{"formula": "gaseous WSCl3⁺", "case": "singlet, cation of: trichlorosulfidotungsten", "xc": "ωB97X-D3(BJ)", "W-S distance [Å]": 2.052, "W-Cl distance (center to ligand) [Å]": 2.180, "Cl-W-Cl angle [degrees]": 111, "Cl-W-S angle [degrees]": 107}
{"formula": "gaseous WSCl", "case": "name: chlorosulfidotungsten", "xc": "ωB97X-D3(BJ)", "W-S distance [Å]": 2.102, "W-Cl distance [Å]": 2.284, "Cl-W-S angle [degrees]": 145}
{"formula": "gaseous WS", "case": "name: tungsten monosulfide", "xc": "ωB97X-D3(BJ)", "remark": "a ground state's spin is unsure", "W-S distance [Å]": 2.052}